LuInO3 (R-3c) was studied in DFT-r2SCAN, where its density equals 8.113 g/cm³, its mean nearest-neighbour distance equals 2.064 Å, its length of lattice vector a equals 5.688 Å, its unit-cell edge length c equals 14.81 Å and its average distance from the Lu site to its 6 nearest neighbors equals 2.210 Å. Experimentally, LuInO3 (P63cm) has a density of 8.3 g/cm³.
Within DFT-PBEsol, SnAgNi2 (No. 225) (biaxially strained by +2.4% in the (110) plane) is found to have a density of 9.879 g/cm³, a mean nearest-neighbour distance of 2.613 Å, a shortest bond length from Ag to its first coordination sphere of 2.631 Å, a maximum first-shell Ag–neighbour separation r_max of 2.687 Å and a strain perpendicular to the (110) plane of -2.217 %.